Calculated properties

## gaseous SiCl(NH2)3, name: triaminochlorosilane
G0W0@ωB97X-D3(BJ)//ωB97X-D3(BJ) results
binding energy of the occupied level numbered 1 from the HOMO, degenerate sets counted once: 9.8 eV
binding energy of the occupied level numbered 2 from the HOMO, degenerate sets counted once: 10.3 eV
binding energy of the occupied level numbered 3 from the HOMO, degenerate sets counted once: 10.9 eV
binding energy of the occupied level numbered 4 from the HOMO, degenerate sets counted once: 11.6 eV
binding energy of the occupied level numbered 5 from the HOMO, degenerate sets counted once: 11.8 eV
binding energy of the occupied level numbered 6 from the HOMO, degenerate sets counted once: 13.5 eV

## gaseous Zr(NMe2)4, name: tetrakis(dimethylamido)zirconium (TDMAZ)
G0W0@ωB97X-D3(BJ)//ωB97X-D3(BJ) results
remark: not checked against measurements
binding energy of the occupied level numbered 1 from the HOMO, degenerate sets counted once: 7.7 eV
binding energy of the occupied level numbered 2 from the HOMO, degenerate sets counted once: 8.3 eV
binding energy of the occupied level numbered 3 from the HOMO, degenerate sets counted once: 10.7 eV
binding energy of the occupied level numbered 4 from the HOMO, degenerate sets counted once: 11.0 eV
binding energy of the occupied level numbered 5 from the HOMO, degenerate sets counted once: 12.8 eV
binding energy of the occupied level numbered 6 from the HOMO, degenerate sets counted once: 13.6 eV